First-principles data

When AgInSe2O8 (C2/m) is calculated with HSE06 hybrid DFT, the average electron effective mass is 0.42 m_e.
We ran DFT-LDA on the (100) Pd3Co3Fe surface (Imm2) (t_film = 6.6 Å) (remark: doubtful: it includes the strain energy of another functional's geometry) and found that its specific surface energy is 2.70 J m⁻².
We ran DFT (PBEsol) on Ta2Sr3O8 (R-3m) and found that its absorption edge at α = 10 μm⁻¹ is 5.473 eV, its R(589 nm) is 12.02 %, its refractive index n (λ = 589 nm) is 2.062, its extinction coefficient at 589 nm is 0.000 and its refractive index n (λ = 193 nm) is 2.560.
We ran vdW-DF2 on neutral antisite sulfur on the tin sublattice (S_{Sn}) (site 2 of 2) in ordered NbSnS3.5Se0.5 (P3m1) (36-site supercell, all Δμ = 0 relative to the elemental phases) (remark: doubtful: it includes the strain energy of another functional's geometry) and found that its defect formation energy is 1.41 eV.
We ran DFT (PBEsol) on Bi2AuRb2Cs3 (R-3m) and found that its θD^el is 98.84 K.
We ran HSE06 hybrid DFT on the (010) Mn3NaO6 surface (C2/m) (t_film = 4.2 Å) and found that its theoretical band gap Eg is 1.21 eV.
We ran vdW-DF-cx on a thin film exposing the (010) face of Zn3Sr2O5 (~8 Å thick, indexed on the ordered crystal's axes, outermost Zn replaced by Hg) and found that its theoretical band gap Eg is 0.85 eV.
When Zn3PtCa3 (P-1) is calculated with DFT (PBEsol), the D(E) averaged from about 0.4 eV below to about 0.4 eV above EF is 0.599 states/eV per atom.
We ran r²SCAN+D3(BJ) on a 2D sheet of Nb2HfTe6 (C2/m) (1 ML) and found that its ⟨dNN⟩ is 2.807 Å, its out-of-plane distance between the outermost atoms is 3.763 Å, its a is 3.757 Å and its lattice parameter b is 19.66 Å.
When a neutral Ta vacancy (site 1 of 2) in Ti3Ta2Nb2N7 (Cm) (42-atom cell, from the pure elements) is calculated with r²SCAN+D3(BJ)-ATM, the defect formation energy is 2.79 eV.
When Mn2CrSrF8 (Cmmm) is calculated with SevenNet-l3i5 (machine-learned potential) (remark: not the ground state; without LO-TO splitting), the highest-frequency Γ mode without LO–TO splitting is 443 cm-1.
We ran MACE-MPA-0 (machine-learned potential) on the (110) Pd4Nb5As4 surface (I4/m) (t_film = 22.2 Å) and found that its specific surface energy is 1.31 J m⁻².
We ran r2SCAN meta-GGA on the (110) Ru3Ta2La surface (P4/mmm) (t_film = 6.6 Å) and found that its WF is 3.80 eV.
When a neutral gold vacancy (V_{Au}) in AuNb7 (P4/mmm) (Au-rich limit, 32-atom supercell) is calculated with HSE06 hybrid DFT (remark: doubtful: it includes the strain energy of another functional's geometry), the defect formation energy is 3.29 eV.
When a (010) film of Fe5Ni (about 15 Å thick ({110} on the underlying cubic axes), with Ru for the outermost Fe) is calculated with DFT (PBEsol) (remark: doubtful), the ⟨dNN⟩ is 2.416 Å, the out-of-plane distance between the outermost atoms is 13.65 Å and the nearest-neighbour distance from a substitution site to the rest of the slab is 2.435 Å.
When the (110) surface of Ti3Ir2Pt (P4/mmm) (8.1 Å film) is calculated with r2SCAN meta-GGA, the D(E) averaged from about 0.2 eV below to about 0.2 eV above EF is 0.993 states/eV per atom.
When a nickel-on-cobalt substitution (Ni_{Co}) in CuCoCa2N2 (Pmmm) (1 out of 4) is calculated with DFT (PBEsol), the substitution energy is -0.28 eV.
When a neutral palladium vacancy (V_{Pd}) (site 1 of 2) in AuPd4Sc5 (P4/mmm) (40-site supercell, all Δμ = 0 relative to the elemental phases) is calculated with r2SCAN meta-GGA (remark: doubtful), the defect formation energy is 2.21 eV.
We ran rev-vdW-DF2 on Ga2Ta4N (Pbam) and found that its D(E) averaged from about 0.4 eV below to about 0.4 eV above EF is 0.394 states/eV per atom.
We ran DFT (PBEsol) on the (11-20) Ru5Mo3 surface (P-6m2) (t_film = 6.8 Å) and found that its D(E) averaged from about 0.2 eV below to about 0.2 eV above EF is 1.200 states/eV per atom.
We ran r²SCAN+D3(BJ) on a neutral S vacancy (next to 2 Mo and 1 Re) in Mo3ReS6Se2 (Pmm2) (24-atom cell) and found that its average nearest-neighbor outward relaxation at the defect site is 0.057 Å and its maximum atomic displacement in the host lattice is 0.130 Å.
We ran r2SCAN meta-GGA on a neutral B interstitial in CoAl3 (Cmcm) (24-atom cell) and found that its maximum atomic displacement in the host lattice is 0.291 Å.
When neutral hydrogen at an interstitial site (H_{i}) in ordered AlAs0.2Sb0.8 (I-4) (40-atom supercell) is calculated with HSE06 hybrid DFT, the theoretical largest energy gap near the Fermi level is 0.903 eV, the theoretical energy separation between the highest filled and lowest empty states is 0.663 eV, the total spin magnetic moment of the cell is 1 μB and the maximum local spin moment is 0.325 μB.
When neutral antisite sulfur on the tin sublattice (S_{Sn}) in SnZrS2Te2 (P-3m1) (24-site supercell, all Δμ = 0 relative to the elemental phases) is calculated with PET-OMat-S (machine-learned potential) (remark: doubtful: it includes the strain energy of another functional's geometry), the defect formation energy is 0.90 eV.
We ran HSEsol on the (010) Ag3BrI2 surface (Imm2) (t_film = 20.2 Å) and found that its theoretical band gap Eg is 2.49 eV.
We ran DFT (PBEsol) on a silicon-on-carbon substitution (Si_{C}) in Zn2Ru2LaC (P4/mmm) (1 out of 4) and found that its substitution energy is -0.23 eV.
When NbTa4Ge3 (I4/mcm) is calculated with HSE06 hybrid DFT (remark: doubtful: it includes the strain energy of another functional's geometry), the E_f is -0.49 eV atom⁻¹.
We ran PET-OMat-S (machine-learned potential) on Ba3Sr3Ir3Al2Ga (Cm) and found that its average volume per atom is 34.7 Å^3/atom.
When a thin film exposing the (10-10) face of AlLa6Sb2 (~7 Å thick, indexed on the ordered crystal's axes, outermost La replaced by Y) is calculated with HSE06 hybrid DFT, the WF is 3.05 eV.
When Pb3BaO4 (Pm) is calculated with MVS, the average electron effective mass is 0.45 m_e.
When neutral antisite iridium on the aluminum sublattice (Ir_{Al}) in Al3Au2IrHf3 (P31m) (27-atom supercell) is calculated with r²SCAN+SOC, the D(E) averaged from about 0.4 eV below to about 0.4 eV above EF is 0.532 states/eV per atom.
When a chromium-on-manganese substitution (Cr_{Mn}) in Ni3Co3FeMn (Pmmm) (1 out of 4) is calculated with PET-OMat-S (machine-learned potential), the substitution energy is 0.13 eV.